Simulation summary

r2SCAN run on Ti5CN7 (P4/mmm, No. 123) finished: energy above competing phases = 57 meV/atom, cohesive energy = 6.41 eV/atom, states at Fermi level = 0.22 per eV per atom
r2SCAN run on CsPt2P2 (I4/mmm), (103) surface finished: surface energy = 0.20 J/m²
VASP (PBEsol with hybrid band edges) run on GaAs–GaP alloy (42% GaP) doped with Zn to 10^19.6 cm⁻³ and grown at 600 °C at anion share 0.7 finished: log10 of the holes per cm³ = 19.41, acceptor level = 0.0319 eV, log10 of the compensating charge per cm³ = 18.74, supersaturation = 0.124 eV
RPBE run on CoNiGa2Ge (P3m1), (10-10) surface finished: adsorption energy of H by RPBE = -0.11 eV, adsorption energy of S by RPBE = -0.91 eV, adsorption energy of H less that of S by RPBE = 0.81 eV
HSE (32% exact exchange) run on Se-doped Al39Ga9N48 under −2% strain finished: energy over the unstrained binaries = 48 meV per cation
Our DFT code (PBEsol) run on structure no. 280280 of silicon in the +2 charge state, with addition of 2 oxygen and 1 sulfur and removal of 1 silicon atom(s) finished: energy from the start = -0.74 eV
r2SCAN+rVV10 run on alpha-PbO, (001) surface finished: semilocal ionisation energy = 4.28 eV, semilocal electron affinity = 2.90 eV
r2SCAN run on Ni2HoGe2 (I4/mmm, No. 139) finished: density = 9.03 g/cm³, energy above competing phases = -41 meV/atom, states at Fermi level = 0.61 per eV per atom
Our DFT code (PBEsol) run on ZrO2: monoclinic ZrO2 with 2 C and 1 Y added, and 1 Zr removed, in charge state −1, structure b1335d finished: energy from the start = 0.14 eV
PBE run on RuAl with 1.5% Ta substituted for Al finished: antiphase boundary energy on the glide plane = 723 mJ/m², antiphase boundary energy on the cross-slip plane = 989 mJ/m², change of the lattice constant by the solute = 0.195 %, site-exchange energy = 3.45 eV
r2SCAN run on Ga3NiCo2 (R3m, No. 160) (remark: the magnetic order is undecided) finished: net moment = 0.00 μB per atom
HSE06 run on BiSiI (P3m1, No. 156) finished: calculated least direct gap = 0.75 eV
r2SCAN run on SnAu2Cs (Cmcm, No. 63) finished: net moment = 0.00 μB per atom
r2SCAN run on Bi2CeCaO6 (P2/m, No. 10) finished: volume = 16.7 Å³ per atom
r2SCAN run on SrB2C2 (P4/mbm) finished: energy of formation = -0.36 eV per atom
r2SCAN run on Al2SrSi2 (I4/mmm, No. 139), (001) surface finished: work function = 1.88 eV